Calculated properties

When the (100) surface of Al5N3As2 (I-4m2) (3.5 Å film) is calculated with PBE, the electron affinity χ is 3.51 eV.

When a (0001) slab of Ni₂In₃ (P3̄m1, No. 164) (5.4 Å film) is calculated with PBE, the average nearest-neighbor distance is 2.699 angstrom, the slab thickness between the outermost nuclei is 3.794 angstrom and the minimum distance between any two atoms is 2.687 angstrom.